DFT results

Hf₂Si₂O₅N₂ (amorphous), reaction Si-N + HCl → Si-Cl + H-N of one molecule with one Si-N bond, at one 1.75 Å bond picked for a low transition state, with the attacked Si bonded to 2 O and 2 N, and the leaving N to 3 Si at angles of 110° and 120° to the bond by r2SCAN+rVV10 (remark: a learned potential made the glass; other bonds change too) -> zero-point shift in the energy of the molecular precursor state at the bond (free gas and empty glass as reference) 0.07 eV
GeSe (amorphous), reaction Ge-Ge + H2S → Ge-SH + H-Ge of one molecule with one Ge-Ge bond, at one 2.59 Å bond picked for a low transition state, with the attacked Ge bonded to 3 Se and 1 Ge, and the leaving Ge to 2 Se and 2 Ge at angles of 95°, 100° and 168° to the bond by r2SCAN+rVV10 (remark: a learned potential made the glass) -> zero-point shift in the energy of the molecular precursor state at the bond (free gas and empty glass as reference) 0.07 eV
non-crystalline SiCN hydrogenated to 21 at.% H (cell formula Si₄₆N₃₂C₂₆H₂₈), reaction Si-H + H2 → Si-H + H2 of one molecule with one Si-H bond, at one 1.47 Å bond picked for a low transition state, with the attacked Si bonded to 1 H, 2 N and 1 C, and the leaving H to 1 Si by r2SCAN+rVV10 (remark: the glass is a bond-switching model; this glass's gap and easiest reactions may be those of defects) -> zero-point shift in the energy of the molecular precursor state at the bond (free gas and empty glass as reference) 0.19 eV
hydrogenated a-SiC containing 42 atom % H (Si₄₀C₄₄H₆₀ supercell), reaction Si-H + HBr → Si-Br + H2 of one molecule with one Si-H bond, at one 1.5 Å bond picked for a low transition state, with the attacked Si bonded to 1 H and 3 C, and the leaving H to 1 Si by r2SCAN+rVV10 (remark: the glass is a bond-switching model) -> zero-point shift in the energy of the molecular precursor state at the bond (free gas and empty glass as reference) 0.04 eV, ZPE correction to the TS energy (relative to the gas-phase molecule and the empty glass) 0.01 eV, reaction zero-point correction ΔZPE (vs. free gas and empty glass, by-product outgassed) -0.10 eV
Al₂SiO₅ (amorphous), reaction Si-O + H2 → Si-H + H-O of one molecule with one Si-O bond, at one 1.61 Å bond picked for a low product, with the attacked Si bonded to 4 O, and the leaving O to 1 Si and 1 Al at an angle of 113° to the bond by r2SCAN+rVV10 (remark: a learned potential made the glass; other bonds change too) -> zero-point shift in the energy of the molecular precursor state at the bond (free gas and empty glass as reference) 0.10 eV, ZPVE contribution to the reaction energy ΔEr (w.r.t. the gas-phase reactant and guest-free glass) 0.24 eV
amorphous SiOCN with 11% H (modelled as Si40O40N18C10H14), reaction Si-N + H2S → Si-SH + H-N of one molecule with one Si-N bond, at one 1.74 Å bond picked as typical, with the attacked Si bonded to 3 O and 1 N, and the leaving N to 1 H and 2 Si at angles of 107° and 139° to the bond by r2SCAN+rVV10 (remark: the glass is a bond-switching model) -> zero-point shift in the energy of the molecular precursor state at the bond (free gas and empty glass as reference) 0.06 eV